{"compound": "NaHSe", "space_group": "P4/nmm, tetragonal", "system": "in the NaHS lattice", "method": "r²SCAN+D3(BJ)", "remark": "doubtful: two programs disagree under rev-vdW-DF2", "calculated band-gap energy [eV]": 2.89}
{"compound": "Bi4Sb2Se3", "space_group": "P-3m1, trigonal", "method": "HSE06+D3", "calculated band-gap energy [eV]": 0.72}